Calculated properties

| Crystal | Space group | Case | Functional | Remark | Result |
|---|---|---|---|---|---|
| initially bare GaAs(110), after adsorbing 3.0 H per nm² | - | removal of one surface atom as GaH(g), 1.35 nm² cell | r2SCAN+rVV10 | not checked against measurements; an upper bound | lowest removal energy found among the sites, with any ligands supplied by the surface 4.13 eV |
| galena (PbS) | Fm-3m | Li on Pb's site, with the pure elements as reservoirs | rev-vdW-DF2 with HSE06 band edges | not checked against measurements | defect formation energy at mid-gap -1.07 eV; energetically most favorable charge state, Fermi level halfway between VBM and CBM -1 e |
| GaN(0001) with 0.75 ML OH and 0.25 ML H2O on the uppermost Ga atoms (ML per top Ga) | - | reaction O-H* + WF6 → O-WF5* + HF (first ligand exchange), periodic surface cell, 1.05 nm² | r2SCAN+rVV10 | other bonds change too; the polar slab has an unscreened field | zero-point vibrational energy (ZPVE) correction to the barrier height, measured from the adsorbed state -0.11 eV; ZPE correction to the transition state energy, referenced to the separated reactants -0.03 eV; zero-point energy correction to the adsorption energy before reaction 0.08 eV; ZPE correction to the reaction energy, separated reactants → separated products -0.09 eV |
| fluorinated bixbyite In2O3(111) with 3.4 F/nm² | - | ligand transfer F* + Al(CH3)3 → CH3* + AlF(CH3)2, which hands CH3 to a top In atom (originally bonded to 3 O and 3 F; already with 1 CH3 in place of as many F), 1.78 nm^2 surface supercell | r2SCAN+rVV10 | other bonds change too; the reagent may bind far more strongly at the surface's O | ΔZPE of activation from the adsorbed state 0.02 eV |